Simulation summary

When Pb3O4 (Pbam) is calculated with PBEsol, the E_onset (α = 10 μm⁻¹) is 2.203 eV, the spectral reflectance at 589 nm is 27.50 %, the real part of the complex refractive index at 589 nm is 3.156, the k at 589 nm is 0.375, the real part of the complex refractive index at 193 nm is 1.865 and the k at 193 nm is 1.759. In experiments on Pb3O4 (phase not stated), the refractive index is 2.42 (powder, at 589 nm, pigment).
When Cs4 O4 Rh1 (C2/m) is calculated with M06-SX, the E_onset (α = 10 μm⁻¹) is 3.698 eV, the spectral reflectance at 589 nm is 11.24 %, the real part of the complex refractive index at 589 nm is 2.009, the k at 589 nm is 0.000, the real part of the complex refractive index at 193 nm is 2.049 and the k at 193 nm is 0.319.
We ran TASK on PbHfO3 (R-3c) and found that its E_onset (α = 10 μm⁻¹) is 4.686 eV, its spectral reflectance at 589 nm is 14.71 %, its real part of the complex refractive index at 589 nm is 2.244, its k at 589 nm is 0.000, its real part of the complex refractive index at 193 nm is 2.995 and its k at 193 nm is 1.302.
We ran PBEsol on Bi1 O14 Sb7 (P1) and found that its E_onset (α = 10 μm⁻¹) is 2.920 eV, its spectral reflectance at 589 nm is 20.68 %, its real part of the complex refractive index at 589 nm is 2.668, its k at 589 nm is 0.000, its real part of the complex refractive index at 193 nm is 2.141 and its k at 193 nm is 1.580.
We ran HSE06 on S2 Se5 Te1 Zn8 (Pm) and found that its E_onset (α = 10 μm⁻¹) is 3.709 eV, its spectral reflectance at 589 nm is 21.15 %, its real part of the complex refractive index at 589 nm is 2.703, its k at 589 nm is 0.009, its real part of the complex refractive index at 193 nm is 3.434 and its k at 193 nm is 2.175.
We ran r2SCAN on O12 Te3 W1 (R3̄) and found that its E_onset (α = 10 μm⁻¹) is 3.178 eV, its spectral reflectance at 589 nm is 17.19 %, its real part of the complex refractive index at 589 nm is 2.417, its k at 589 nm is 0.000, its real part of the complex refractive index at 193 nm is 1.558 and its k at 193 nm is 0.678.
We ran HLE17 on Cd2 O4 Zr1 (P4₃22) and found that its E_onset (α = 10 μm⁻¹) is 4.230 eV, its spectral reflectance at 589 nm is 11.56 %, its real part of the complex refractive index at 589 nm is 2.030, its k at 589 nm is 0.000, its real part of the complex refractive index at 193 nm is 1.827 and its k at 193 nm is 1.101.
When CoRh3As4S4 (R3) is calculated with HSE06, the E_onset (α = 10 μm⁻¹) is 2.365 eV, the spectral reflectance at 589 nm is 39.46 %, the real part of the complex refractive index at 589 nm is 4.379, the k at 589 nm is 0.010, the real part of the complex refractive index at 193 nm is 2.147 and the k at 193 nm is 2.372.
We ran optB88-vdW on clausthalite (lead selenide) and found that its E_onset (α = 10 μm⁻¹) is 1.364 eV, its spectral reflectance at 589 nm is 56.92 %, its real part of the complex refractive index at 589 nm is 5.896, its k at 589 nm is 2.681, its real part of the complex refractive index at 193 nm is 0.911 and its k at 193 nm is 1.285. In the lab, it shows a refractive index of 4.75 (at 10000 nm, 300 K).
We ran B1WC on Ag4 Mg1 S8 Si2 Zn1 (Amm2) and found that its E_onset (α = 10 μm⁻¹) is 3.933 eV, its spectral reflectance at 589 nm is 17.77 %, its real part of the complex refractive index at 589 nm is 2.458, its k at 589 nm is 0.000, its real part of the complex refractive index at 193 nm is 2.494 and its k at 193 nm is 1.268.
When Ge1 Li4 S6 Si1 (Cm) is calculated with HSE06, the E_onset (α = 10 μm⁻¹) is 4.462 eV, the spectral reflectance at 589 nm is 15.03 %, the real part of the complex refractive index at 589 nm is 2.267, the k at 589 nm is 0.000, the real part of the complex refractive index at 193 nm is 2.731 and the k at 193 nm is 1.419.
We ran r²SCANh on Al3Ga3PAs5 (R3) and found that its E_onset (α = 10 μm⁻¹) is 3.177 eV, its spectral reflectance at 589 nm is 28.04 %, its real part of the complex refractive index at 589 nm is 3.250, its k at 589 nm is 0.051, its real part of the complex refractive index at 193 nm is 1.966 and its k at 193 nm is 3.057.
When Ca2 Mg1 S3 (Immm) is calculated with r²SCAN+D3(BJ), the E_onset (α = 10 μm⁻¹) is 4.144 eV, the spectral reflectance at 589 nm is 16.26 %, the real part of the complex refractive index at 589 nm is 2.352, the k at 589 nm is 0.000, the real part of the complex refractive index at 193 nm is 2.627 and the k at 193 nm is 1.347.
We ran TASK on Al1 As1 In2 Sb2 (P1) and found that its E_onset (α = 10 μm⁻¹) is 2.117 eV, its spectral reflectance at 589 nm is 33.73 %, its k at 589 nm is 0.455, its real part of the complex refractive index at 193 nm is 1.292 and its k at 193 nm is 2.393.
When F3 In2 O3 Tl1 W1 (R3) is calculated with r2SCAN, the E_onset (α = 10 μm⁻¹) is 2.818 eV, the spectral reflectance at 589 nm is 19.22 %, the real part of the complex refractive index at 589 nm is 2.561, the k at 589 nm is 0.000, the real part of the complex refractive index at 193 nm is 1.901 and the k at 193 nm is 0.951.
We ran rSCAN on As1 Ba3 P1 S8 (P3m1) and found that its E_onset (α = 10 μm⁻¹) is 3.485 eV, its spectral reflectance at 589 nm is 18.52 %, its real part of the complex refractive index at 589 nm is 2.511, its k at 589 nm is 0.019, its real part of the complex refractive index at 193 nm is 2.272 and its k at 193 nm is 1.663.
We ran GW (G0W0 from r²SCAN) on Cr1 O6 Sc2 (I4̄2m) and found that its E_onset (α = 10 μm⁻¹) is 4.300 eV, its spectral reflectance at 589 nm is 15.26 %, its real part of the complex refractive index at 589 nm is 2.282, its k at 589 nm is 0.000, its real part of the complex refractive index at 193 nm is 1.817 and its k at 193 nm is 1.163.
When delafossite silver aluminate (R3̄m) is calculated with TASK, the E_onset (α = 10 μm⁻¹) is 3.976 eV, the spectral reflectance at 589 nm is 14.41 %, the real part of the complex refractive index at 589 nm is 2.224, the k at 589 nm is 0.000, the real part of the complex refractive index at 193 nm is 1.353 and the k at 193 nm is 1.575.
We ran r2SCAN on Al1 Ga2 Mg2 S6 Se2 V1 (Cm) and found that its E_onset (α = 10 μm⁻¹) is 3.006 eV, its spectral reflectance at 589 nm is 17.59 %, its real part of the complex refractive index at 589 nm is 2.440, its k at 589 nm is 0.093, its real part of the complex refractive index at 193 nm is 2.444 and its k at 193 nm is 1.405.
When Cu4 Ge1 Se8 Sn1 Zn2 (Amm2) is calculated with AK13, the E_onset (α = 10 μm⁻¹) is 1.240 eV, the spectral reflectance at 589 nm is 24.53 %, the real part of the complex refractive index at 589 nm is 2.714, the k at 589 nm is 0.768, the real part of the complex refractive index at 193 nm is 2.294 and the k at 193 nm is 1.539.
We ran r2SCAN on a K atom occupying a Na lattice site (K_Na) in Ag1 F2 Na1 (P6₃/mmc) (1 out of 8) and found that its E_onset (α = 10 μm⁻¹) is 4.703 eV, its spectral reflectance at 589 nm is 6.130 %, its real part of the complex refractive index at 589 nm is 1.658, its k at 589 nm is 0.003, its real part of the complex refractive index at 193 nm is 1.677 and its k at 193 nm is 0.528.
When the neutral O vacancy (V_O) (next to 1 In and 2 Ta) in indium tantalate (InTaO₄) (I4₁md) (calculated in a cell of 24 atoms) is calculated with r2SCAN, the E_onset (α = 10 μm⁻¹) is 2.510 eV, the spectral reflectance at 589 nm is 19.43 %, the real part of the complex refractive index at 589 nm is 2.575, the k at 589 nm is 0.057, the real part of the complex refractive index at 193 nm is 2.037 and the k at 193 nm is 1.478.
We ran PBEsol on Ge2 O5 Sr1 (P1̄) and found that its E_onset (α = 10 μm⁻¹) is 4.084 eV, its spectral reflectance at 589 nm is 12.30 %, its real part of the complex refractive index at 589 nm is 2.081, its k at 589 nm is 0.000, its real part of the complex refractive index at 193 nm is 2.203 and its k at 193 nm is 0.637.
We ran PBEsol on sodium hydrosulfide (NaHS) (Pmc2₁) and found that its E_onset (α = 10 μm⁻¹) is 5.036 eV, its spectral reflectance at 589 nm is 8.119 %, its real part of the complex refractive index at 589 nm is 1.797, its k at 589 nm is 0.000, its real part of the complex refractive index at 193 nm is 2.262 and its k at 193 nm is 0.901.